Computed values

| Formula | Symmetry | Theory | ΔE_g (direct minus fundamental, G0W0 from r²SCAN) [eV] |
|---|---|---|---|
| Lu2PdO4 | Cmce | G₀W₀@r2SCAN | 0.07 |